## MgSc₂Hf (#123)
PBEsol results
mean atomic volume: 22.6 Å3/atom

## SnTaNbO6 (Cm), -0.5% biaxial strain in the (001) plane
LDA results
mean atomic volume: 13.9 Å3/atom

## Hf₂Al (#194)
r2SCAN results
mean atomic volume: 19.7 Å3/atom

## elpasolite Cs₂KAlF₆
r2SCAN results
mean atomic volume: 17.4 Å3/atom

## zinc-blende GaSb, +2.4% biaxial strain in the (111) plane
r2SCAN results
mean atomic volume: 29.9 Å3/atom

## Na₂LaBiTeS₃ (#6), -0.5% uniaxial strain along [001]
PBEsol results
mean atomic volume: 26.2 Å3/atom

## YSeI (#59), -3% biaxial strain in the (001) plane
LDA results
mean atomic volume: 32.3 Å3/atom

## TaAlIr₃ (#63)
r2SCAN results
mean atomic volume: 14.9 Å3/atom